Simulation summary

When LaSeSiY [R3m, #160] (on the lattice of LaYGeSe) is calculated with DFT-r2SCAN (remark: doubtful), the resistivity from phonons at 300 K (in the basal plane) is 58.67 μΩ cm, the resistivity from phonons at 300 K (along c) is 73.84 μΩ cm, the electron-phonon coupling constant λ is 0.126 and the electrons' mean free path at 300 K is 15.47 nm.
When CaKO4PbRb [P2/m, #10] is calculated with DFT-PBEsol, the volume is 16 Å³/atom.
We ran DFT-PBEsol on Hf3N4Sc [Pm-3m, #221] and found that its phonon-limited resistivity at 300 K is 10 μΩ cm.
We ran SCAN on BPtRh2Sc [P4/mmm, #123] and found that its volume is 14 Å³/atom.
We ran DFT-r2SCAN on AuGa3Sr [I4mm, #107] (on the lattice of SrNiGa3) and found that its phonon-limited resistivity at 300 K is 14 μΩ cm.
When Hf5Pd [P4/mmm, #123] is calculated with vdW-DF3-opt1, the volume is 20 Å³/atom.
We ran LDA+SOC on Au3FrS2 [P-3m1, #164] and found that its formation energy is -0.4 eV/atom.
We ran MACE-MPA-0 (machine-learned potential) on V3Al [P4/mmm] (-1.6% biaxial strain in the (100) plane) (remark: without LO-TO splitting) and found that its highest zone-center phonon frequency is 297 cm-1.